We ran LDA on CFN (Imm2) (remark: doubtful) and found that its electron band mass is 0.83 mₑ.

We ran HSE12 on rhombohedral Cd4Mg3Se7 (R3m, rhombohedral) and found that its electron band mass is 0.17 mₑ.

When trigonal GaHgCsF6 (P312, trigonal) (+3% [11-20]/[1-100] shear strain) is calculated with PBEsol, the electron band mass is 0.73 mₑ.

We ran mTASK on SiI3At (Pmn21) and found that its electron band mass is 2.31 mₑ.

We ran GLLB-SC on trigonal ZrHf4S6Se4 (P3m1, trigonal) (pressure: 0.5 GPa) and found that its electron band mass is 0.64 mₑ.

We ran AM05 on orthorhombic Zn2PbO3 (Immm, orthorhombic) (pressure: 2.5 GPa) and found that its electron band mass is 0.90 mₑ.

We ran r2SCAN+D3(BJ)-ATM on C14H4S12 (P-1) (+1.2% biaxial strain in the (010) plane) and found that its electron band mass is 2.62 mₑ.

We ran HLE17 on trigonal ZrP2O6H2 (P-3m1, trigonal) (+0.8% biaxial strain parallel to (0001)) (remark: doubtful) and found that its electron band mass is 1.54 mₑ.

When LaBi2O4Cl (P4/mmm) (-0.5% biaxial strain in the (001) plane) is calculated with PBEsol, the electron band mass is 0.26 mₑ.

When Cu4CdHgBr8 (Amm2) is calculated with PBEsol (remark: doubtful: the gap is so narrow that the bands may be inverted), the electron band mass is 0.14 mₑ.

We ran r2SCAN on SNAS (Sr3Al3Si2NbO14) (remark: doubtful) and found that its electron band mass is 2.74 mₑ.

We ran r2SCAN on rhombohedral Zn3Cd4S6Se (R3m, rhombohedral) and found that its electron band mass is 0.16 mₑ.

When monoclinic Al4Ga3InAs8 (C2, monoclinic) (pressure: 1.5 GPa) is calculated with PBEsol, the electron band mass is 0.08 mₑ.

When LiCdI3 (C2/m) is calculated with r2SCAN+D3(BJ), the electron band mass is 0.37 mₑ.

We ran PBEsol on MgCN2 (R-3m) (-3% uniaxial strain along [0001], other dimensions held) and found that its electron band mass is 0.97 mₑ.

When monoclinic C7H8N4O (P21, monoclinic) is calculated with LDA (remark: doubtful), the electron band mass is 6.57 mₑ.

When 1:2 ordered perovskite barium magnesium tantalate (pressure: 3 GPa) is calculated with HLE17, the electron band mass is 0.89 mₑ.

When monoclinic hafnium germanate (P21/c, monoclinic) is calculated with SCAN, the electron band mass is 0.44 mₑ.

When monoclinic Hg2Cs2Br2I3Cl (Pm, monoclinic) is calculated with LDA, the electron band mass is 0.38 mₑ.

We ran LDA on monoclinic C2H8N2 (P21/c, monoclinic) (pressure: 3 GPa) and found that its electron band mass is 0.61 mₑ.

When orthorhombic CdCs2Se2 (Ibam, orthorhombic) is calculated with r2SCAN, the electron band mass is 0.28 mₑ.

When tetragonal ZnCdTe2 (P-4m2, tetragonal) (+3% strain applied along the [110] axis) is calculated with AM05, the electron band mass is 0.07 mₑ.

When PTeF3 (Pmn21) (at 8 GPa) is calculated with rev-vdW-DF2, the electron band mass is 0.69 mₑ.

We ran r2SCAN on tetragonal Ga6InP7 (I-4m2, tetragonal) (+1% biaxial strain parallel to (110)) and found that its electron band mass is 0.32 mₑ.